Computed values

compound; symmetry; method; DOS within ~0.2 eV of EF [states/eV per atom]; average Fermi velocity [10⁵ m/s]; spin polarization around the Fermi energy [%]; highest spin magnetic moment among all atomic sites [μB]; lab value
MnAl; Pm-3m; DFT (LDA); 1.080; 2.770; -82.46; 1.677; MnAl (τ, P4/mmm): ordered moment = 1.94 μB (for Mn)